DFT results

Ba3Ca4 in I4/mmm by PET-MAD-S 1.6 (machine-learned potential) (remark: doubtful: it relaxed to a cell whose proportions differ from the given one's by over 8%) => lowest optical phonon at the zone centre (negative if imaginary) 38.87 cm⁻¹
SnSi3CGe3 in Pmm2, N substituting for C, 1 in 4 by HSE (remark: doubtful: it includes the strain energy of another functional's geometry) => substitution energy -1.6 eV
cubic VWMoMn in F-43m, neutral vanadium-on-manganese antisite defect, 32-atom cell by SOGGA (remark: doubtful: the moment doesn't fit the electron count, so bands are partly filled on this k-mesh) => net spin moment of the cell 0.622 μB, largest spin moment on one atom 0.175 μB
tetragonal LaRhNiSnAs(100) surface in P4/nmm, 6.4 Å film by HSE => density of states within about 0.2 eV of the Fermi level 0.590 states/eV per atom
tetragonal ordered Hg0.5Zn0.5Se(110) surface in I-42d, 8.3 Å film by r2SCAN+SOC (remark: doubtful: it includes the strain energy of another functional's geometry) => surface energy 0.3 J/m2
MoN in Pm-3m, F substituting for N, 1 in 12 by HSE => density of states within about 0.4 eV of the Fermi level 0.313 states/eV per atom
orthorhombic Ta5Mo(010) surface in Cmmm, 13.8 Å film by SevenNet-0 (machine-learned potential) => surface energy 2.7 J/m2
orthorhombic SnW2MoS8 in Pmm2 by HSE06+D3(BJ) => density of states within about 0.4 eV of the Fermi level 0.128 states/eV per atom